Task: estimate the HSE06 result for a (001) film of Ca3InGa (about 8 Å thick ({110} on the underlying tetragonal axes), with Ba for the outermost Ca).
Answer: electronic density of states near the Fermi level (within about 0.2 eV) 0.671 states/eV per atom

Q: What does HSE06 give for rhombohedral Sn2HfMg (10-10) (R-3m) (film thickness 4.8 Å) (remark: doubtful)?
A: The electronic density of states near the Fermi level (within about 0.2 eV) is 0.409 states/eV per atom.

Q: What does BEEF-vdW give for orthorhombic CuAg2 (1 1 0) (Fmmm) (film thickness 7.6 Å)?
A: The electronic density of states near the Fermi level (within about 0.2 eV) is 0.293 states/eV per atom.

Q: What does r2SCAN give for monoclinic Sn2Au3Pd2 (0 1 0) (C2/m) (film thickness 7.0 Å) (remark: doubtful)?
A: The electronic density of states near the Fermi level (within about 0.2 eV) is 0.386 states/eV per atom.

Task: estimate the LDA result for a sheet of NiSe (R-3m) (2 layers).
Answer: electronic density of states near the Fermi level (within about 0.2 eV) 0.779 states/eV per atom

Q: What does BEEF-vdW give for monoclinic Ta2Cr2C3 (1 1 0) (C2/m) (film thickness 8.6 Å)?
A: The electronic density of states near the Fermi level (within about 0.2 eV) is 0.750 states/eV per atom.

Q: What does TASK give for a sheet of Ta2BSe2 (R-3m) (2 layers)?
A: The electronic density of states near the Fermi level (within about 0.2 eV) is 0.272 states/eV per atom.

Task: estimate the v2-sregTM result for a (11-20) thin film of AlAuTi (about 11 Å thick, with tin in place of the outermost aluminum).
Answer: electronic density of states near the Fermi level (within about 0.2 eV) 0.725 states/eV per atom, spin polarization near the Fermi level 1.22 % and max. atomic spin moment m_s 0.485 μB